Computed values

Calculations on O trapped at a vacancy of Ni in Ni2Al3 (P-3m1) (O next to 4 Al, including the vacancy's formation, O taken from H2O with release of H2, removed Ni referred to the pure element) with RPBE on rescaled r2SCAN geometries (remark: not checked against measurements) yield a solution energy without ZPE correction of 1.29 eV and a solution energy E_sol with r²SCAN ZPE of 1.06 eV.

With PBEsol on r2SCAN geometries, we obtain for Pb_i in CDO (SiCOH), CH3/Si = 2/3 (q = 0, ensemble mean over amorphous models, lowest-energy site in each) (remark: not checked against measurements; the glass is a bond-switching model) a solution energy relative to bulk Pb of 2.50 eV and an E_sol vs. isolated Pb atom of -0.85 eV.

Calculations on Au on C's site in TaC (Fm-3m) with optB86b-vdW on r2SCAN geometries (remark: not checked against measurements) yield a defect formation energy of dissolved Au, carbon chemical potential from diamond, Au from its bulk of 5.35 eV.

Calculations on one H2 molecule in amorphous phase of Si4O5N2 (most stable location in one simulation box, center-to-nearest-atom distance in undisturbed glass: 2.83 Å, shortest contact: H···O 2.67 Å) with PBE0-D3(BJ) on r2SCAN+rVV10 geometries (remark: not checked against measurements; a learned potential made the glass) yield an insertion energy (from the gas phase, negative when bound) of -0.14 eV.

Calculations on one H2O molecule in low-density amorphous SiO2 network (most stable location in one simulation box, center-to-nearest-atom distance in undisturbed glass: 2.99 Å, shortest contact: H···O 2.39 Å) with r2SCAN on r2SCAN+rVV10 geometries (remark: not checked against measurements; the glass is a bond-switching model) yield an insertion energy (from the gas phase, negative when bound) of -0.38 eV.

With r²SCAN, we obtain for an extra Sc atom in amorphous Al2O3 (charge 0, mean over cells' lowest sites) (remark: not checked against measurements; a learned potential made the glass; charge or spin leaves the guest in some cells; the glass settled further in some cells) a solution energy relative to bulk Sc of 0.85 eV and an E_sol vs. isolated Sc atom of -3.16 eV.

With r²SCAN, we obtain for an extra Mo atom in hydrogenated amorphous silicon, with 10% H (charge +1, Fermi level at mid-gap, mean over cells' lowest sites) (remark: not checked against measurements; a learned potential made the glass; charge or spin leaves the guest in some cells; the glass settled further in some cells) a solution energy relative to bulk Mo of 0.60 eV and an E_sol vs. isolated Mo atom of -5.01 eV.

With r2SCAN+rVV10 on rescaled r2SCAN geometries, we obtain for oxygen trapped by the molybdenum vacancy in Mo3Al (Pm-3n, no. 223) (O with 1 Al and 3 Mo neighbors, including Mo vacancy formation, chemical potentials from gaseous O2 for O and the pure element for Mo) (remark: not checked against measurements) a solution energy without ZPE correction of 1.09 eV and a solution energy E_sol with r²SCAN ZPE of 1.11 eV.